First-principles data

bare W(110), dicarbonyl(cyclopentadienyl)cobalt adsorbed, 1.13 nm² cell
functional: r²SCAN+rVV10
remark: the adsorbed molecule has a nearly broken bond
d$_{min}$(C_molecule–W_surface): 2.14 Å
d$_{min}$(Co_molecule–W_surface): 2.57 Å
d$_{min}$(O_molecule–W_surface): 2.10 Å
adsorption-induced elongation of the molecule's longest-stretched Co-C bond: 110 %
Bader charge of the adsorbate: -3.18 e